When CrTiSe2 in P-3m1 is calculated with PBE, the heat of formation is -0.7 eV atom⁻¹.
We ran MACE-MPA-0 (machine-learned potential) on Ti5NbHf2Si8 in Pmm2 (-1.2% (010) biaxial strain) and found that its strain-induced change in total energy is 1.439 meV/atom and its average in-plane normal stress (+ tensile, − compressive) is -1.232 GPa.
When rock-salt indium nitride in Fm-3m (lattice fixed to that of ScN) is calculated with PBEsol, the average nearest-neighbor distance ⟨dNN⟩ is 2.232 Å and the average distance from the In site to its 6 nearest neighbors is 2.232 Å.
We ran LDA on PdPt3GeSi3 in Pm (uniaxial strain ∥ [100]: +1%) and found that its distance from Pt to its farthest first-shell neighbor is 2.975 Å and its average lateral strain is -0.362 %.